Simulation summary

| formula | symmetry | case | functional | substitution energy E_sub [eV] |
|---|---|---|---|---|
| Ga2AlN2P | Cm | Si at the Ga position (SiGa) (site 2 of 4), 1 in every 8 substituted | DFT-PBE | 0.33 |